r²SCAN run on Ba3Cu6Ga5 in Immm finished: ε1 at 633 nm = -6.3, ε2 at 633 nm = 13
r²SCAN run on Ta3Pt2N in P4132 finished: ε1 at 633 nm = 0.15, ε2 at 633 nm = 22